Formula	Space group	System	Theory	Remark	Result
CoNi3Cu4	Cmm2	-	DFT-r2SCAN	-	a-axis length 5.035 Å; b lattice parameter 6.997 Å; cell parameter along the c axis 5.011 Å
In3BAs2Sb2	P1	In-site Ge (site 1 of 3), 1 in every 12 substituted	DFT-HSE06	-	calculated energy gap between occupied and unoccupied states 0.000 eV
ScPd2Ga	P63/mmc	(10-10) surface, 11.1 Å film	DFT-HSE06	doubtful: it includes the strain energy of another functional's geometry	surface energy 1.7 J m⁻²
nickel digermanide	Fm-3m	-	DFT-PBEsol	-	V/N 15 Å³/atom
ZnWO4	P2/c	As substituting for Zn, 1 in 4	DFT-HSE06	doubtful: it includes the strain energy of another functional's geometry	substitutional energy 3.1 eV
V5Ru6Zn (010)	Cmmm	film 18.9 angstroms in thickness	DFT-HSE06	-	calculated energy gap 0.0 eV
CrIr2Pd (11-20)	R-3m	film 8.0 angstroms in thickness	DFT-HSE06	-	calculated energy gap 0.0 eV
potassium tetrafluorobromate	I4/mcm	F-site Se, 1 in every 16 substituted	evGW0@r2SCAN	-	calculated widest DOS gap near the Fermi level E_F 4.127 eV; calculated energy gap between occupied and unoccupied states 4.127 eV
akimotoite (magnesium metasilicate)	-	Mg-site Zr, 1 in every 8 substituted	MS-PBEl	-	substitutional energy 4.2 eV
HfTiAsP	P-3m1	As-site Pb, 1 in every 8 substituted	mBEEF	doubtful: it includes the strain energy of another functional's geometry	substitutional energy 2.3 eV
Y8Ge3SbTe4	R-3m	-	DFT (LDA)	-	average DOS within approximately ±0.4 eV of the Fermi level 0.229 states/eV per atom
Nb2CuSn	P4/mmm	neutral Nb vacancy, 32-atom cell, from the pure elements	optPBE-vdW	doubtful: it includes the strain energy of another functional's geometry	defect formation energy 1.0 eV